Formula & Symmetry & Functional & Atomic volume [A^3/atom] \\
\hline
AsSbTiZr & P$\bar{3}$m1 & r²SCAN & 20.8 \\
Ca14LaMg & P4/mmm & r²SCAN & 41.5 \\